- amorphous multicomponent oxide with In, Ga and Zn cations in a mole ratio of 3:2:1, O atom (bonded to 2 In and 2 Ga at 1.86 to 2.37 Å), defect-free, melt-quenched sample 7: r2SCAN with semicore states (remark: such values missed their lab check; a learned potential made the glass; the sign means little, as η is near 1) ¹⁷O QCC (C_Q) 2.88 MHz
- amorphous multicomponent oxide with In, Ga and Zn cations in a mole ratio of 1:1:2, O atom (bonded to 2 Ga and 1 Zn; 3.02 Å from the defect) at an O vacancy holding one H (charge +1; as H on metal; the missing O was bonded to 2 Ga and 1 Zn; nearest metals Ga at 1.8 Å, Zn at 2.2 Å, Ga at 2.9 Å, Zn at 3.1 Å and Zn at 3.2 Å): HSE06 on r2SCAN geometries (remark: such values missed their lab check; a learned potential made the glass; includes a lasting rearrangement of the glass) ¹⁷O QCC (C_Q) 3.96 MHz
- non-crystalline Ga-Zn oxide of metal composition Ga:Zn = 2:1, O atom (bonded to 2 Ga and 1 Zn; 3.47 Å from the defect) at an O vacancy holding one H (charge +1; as H on metal; the missing O was bonded to 2 Ga and 2 Zn; nearest metals Zn at 1.9 Å, Ga at 1.9 Å, Zn at 2.4 Å, Ga at 2.4 Å and Zn at 3.4 Å): HSE06 on r2SCAN geometries (remark: such values missed their lab check; a learned potential made the glass) ¹⁷O QCC (C_Q) 5.23 MHz
- non-crystalline Ga-Zn oxide of metal composition Ga:Zn = 1:2, O atom (bonded to 1 Ga and 2 Zn; 2.69 Å from the defect) at an O vacancy holding one H (charge -1; as H on metal; the missing O was bonded to 1 Ga and 3 Zn; nearest metals Ga at 1.7 Å, Zn at 1.9 Å, Zn at 2.1 Å, Zn at 2.3 Å and Ga at 3.5 Å): DFT-r2SCAN (remark: such values missed their lab check; a learned potential made the glass; metals trap two of the electrons, and in HSE06 such forms are almost never as stable as charge +1; the sign means little, as η is near 1) ¹⁷O QCC (C_Q) 4.42 MHz, η (EFG) 0.94
- amorphous In-Ga oxide (In:Ga = 1:1), O atom (bonded to 2 In and 1 Ga; 3.27 Å from the defect) at an O vacancy (charge 0; the missing O was bonded to 1 In and 2 Ga; nearest metals In at 1.5 Å, Ga at 1.8 Å, Ga at 2.5 Å, Ga at 3.0 Å and Ga at 3.6 Å): HSE06 on r2SCAN geometries (remark: such values missed their lab check; a learned potential made the glass) ¹⁷O QCC (C_Q) 4.98 MHz
- amorphous multicomponent oxide with In, Ga and Zn cations in a mole ratio of 2:3:1, O atom (bonded to 1 In, 1 Ga and 1 Zn at 1.85 to 2.11 Å), defect-free, melt-quenched sample 7: r2SCAN with semicore states (remark: such values missed their lab check; a learned potential made the glass) ¹⁷O QCC (C_Q) 3.91 MHz
- non-crystalline In-Ga oxide of metal composition In:Ga = 1:5, O atom (bonded to 3 Ga at 1.84 to 2.03 Å) (the lower in coupling of 2 such), defect-free, melt-quenched sample 3: r2SCAN with semicore states (remark: such values missed their lab check; a learned potential made the glass) ¹⁷O QCC (C_Q) 4.64 MHz
- amorphous multicomponent oxide with In, Ga and Zn cations in a mole ratio of 3:1:1, O atom (neighbours Zn at 2.12 Å (which has 4 O), In at 2.12 Å (4 O), In at 2.14 Å (4 O), In at 2.18 Å (6 O); 1.92 Å from the defect) at an O vacancy holding one H (charge +1; as H on metal; the missing O was bonded to 3 In and 1 Zn; nearest metals In at 2.1 Å, In at 2.2 Å, Zn at 2.2 Å, In at 2.4 Å and Ga at 2.9 Å): HSE06 on r2SCAN geometries (remark: such values missed their lab check; a learned potential made the glass) ¹⁷O QCC (C_Q) 1.93 MHz, η (EFG) 0.82
- amorphous multicomponent oxide with In, Ga and Zn cations in a mole ratio of 1:4:1, O atom (bonded to 3 In and 1 Ga; 2.94 Å from the defect) at interstitial H (charge -1; as a hydroxyl; nearest metals Ga at 2.5 Å, Zn at 2.7 Å, In at 2.7 Å, Ga at 3.0 Å and In at 3.0 Å): HSE06 on r2SCAN geometries (remark: such values missed their lab check; a learned potential made the glass; it may ionize in a larger cell; metals trap two of the electrons, and in HSE06 such forms are almost never as stable as charge +1; includes a lasting rearrangement of the glass) ¹⁷O QCC (C_Q) -2.43 MHz
- low-density amorphous InGaZnO4 (4.75 g/cm³), O atom (bonded to 3 In; 3.33 Å from the defect) at an O vacancy holding one H (charge -1; as H on metal; the missing O was bonded to 2 In, 1 Ga and 1 Zn; nearest metals In at 1.7 Å, Ga at 2.0 Å, In at 2.4 Å, Zn at 2.7 Å and Zn at 3.4 Å): HSE06 on r2SCAN geometries (remark: such values missed their lab check; a learned potential made the glass; it may ionize in a larger cell; metals trap two of the electrons, and in HSE06 such forms are almost never as stable as charge +1) ¹⁷O QCC (C_Q) 5.79 MHz
- non-crystalline Ga-Zn oxide of metal composition Ga:Zn = 1:1, O atom (bonded to 1 Ga and 2 Zn at 1.82 to 2.00 Å), defect-free, melt-quenched sample 6: LAK on r2SCAN geometries (remark: such values missed their lab check; a learned potential made the glass) ¹⁷O QCC (C_Q) 5.00 MHz
- non-crystalline In-Zn oxide of metal composition In:Zn = 5:1, O atom (bonded to 4 In at 2.14 to 2.39 Å), defect-free, melt-quenched sample 5: LAK on r2SCAN geometries (remark: such values missed their lab check; a learned potential made the glass) ¹⁷O QCC (C_Q) 1.27 MHz
- non-crystalline Ga-Zn oxide of metal composition Ga:Zn = 1:5, O atom (bonded to 4 Zn; 3.15 Å from the defect) at an O vacancy (charge +2; the missing O was bonded to 1 Ga and 2 Zn; nearest metals Zn at 2.2 Å, Zn at 2.3 Å, Ga at 2.7 Å, Ga at 3.1 Å and Zn at 3.3 Å): HSE06 on r2SCAN geometries (remark: such values missed their lab check; a learned potential made the glass; includes a lasting rearrangement of the glass) ¹⁷O QCC (C_Q) -2.14 MHz
- amorphous multicomponent oxide with In, Ga and Zn cations in a mole ratio of 1:2:1, O atom (bonded to 2 In and 1 Ga; 2.96 Å from the defect) at interstitial H (charge -1; as H on metal; nearest metals In at 1.7 Å, Ga at 1.8 Å, Ga at 2.5 Å, Zn at 3.1 Å and Ga at 3.4 Å): LAK on r2SCAN geometries (remark: such values missed their lab check; a learned potential made the glass; usually not the lowest form at this charge; includes a lasting rearrangement of the glass) ¹⁷O QCC (C_Q) 4.37 MHz
- non-crystalline Ga-Zn oxide of metal composition Ga:Zn = 5:1, O atom (bonded to 2 Ga and 1 Zn; to 3 Ga and 1 Zn without the defect; 2.88 Å from the defect) at an O vacancy holding one H (charge -1; as H on metal; the missing O was bonded to 3 Ga; nearest metals Ga at 1.6 Å, Ga at 2.1 Å, Ga at 2.2 Å, Zn at 3.2 Å and Ga at 3.6 Å): DFT-r2SCAN (remark: such values missed their lab check; a learned potential made the glass; metals trap two of the electrons) ¹⁷O QCC (C_Q) 5.50 MHz, η (EFG) 0.17
- amorphous In-Ga-Zn oxide (In:Ga:Zn = 4:1:1), O atom (bonded to 2 In and 2 Zn; 3.08 Å from the defect) at interstitial H (charge -1; as a hydroxyl; nearest metals Zn at 2.3 Å, In at 2.6 Å, In at 2.6 Å, Zn at 2.9 Å and In at 3.0 Å): HSE06 on r2SCAN geometries (remark: such values missed their lab check; a learned potential made the glass; it may ionize in a larger cell; metals trap two of the electrons, and in HSE06 such forms are almost never as stable as charge +1) ¹⁷O QCC (C_Q) -3.10 MHz
- amorphous multicomponent oxide with In, Ga and Zn cations in a mole ratio of 1:3:6, O atom (bonded to 1 In and 2 Zn; 3.44 Å from the defect) at interstitial H (charge -1; as a hydroxyl; nearest metals Ga at 2.3 Å, Zn at 2.3 Å, Zn at 2.6 Å, Zn at 2.7 Å and Zn at 2.8 Å): LAK on r2SCAN geometries (remark: such values missed their lab check; a learned potential made the glass; metals trap two of the electrons, and in HSE06 such forms are almost never as stable as charge +1) ¹⁷O QCC (C_Q) 4.44 MHz